First-principles data

DD-RSH-CAM gives F substituting for Te in α-GeTe (remark: a charge may not be stable; a further charge may be stable; this method missed its lab check) a maximum stable charge state of 1 e and a lowest stable net charge of -1 e.